Simulation summary

- TiNbGe$_2$Si$_2$ (space group F222): rev-vdW-DF2 (remark: doubtful: it includes the strain energy of another functional's geometry) E$_f$ -0.38 eV atom⁻¹